DFT results

With r2SCAN, we obtain for LiBeP (P6_3/mmc, hexagonal) a calculated smallest direct band-gap energy Eg,dir of 2.42 eV. With G₀W₀@HSE06 with spin-orbit coupling, we obtain for NaLiHgGe (P-1) (start: HSE06) a G0W0 class margin of 0.07 eV, a signed inversion gap at the G0W0 level (negative when bands are inverted) of 0.07 eV and a lasting inversion energy E_inv at the G_0W_0 level of 0.07 eV. With r2SCAN, we obtain for the (11-20) facet of MnFeAl (P6_3/mmc, hexagonal) (remark: perhaps lowered by a distortion) a surface energy σ of 1.92 J/m^2. With HSE06, we obtain for Zn7Be5Si6O24 (P1, triclinic) a calculated Eg of 5.71 eV.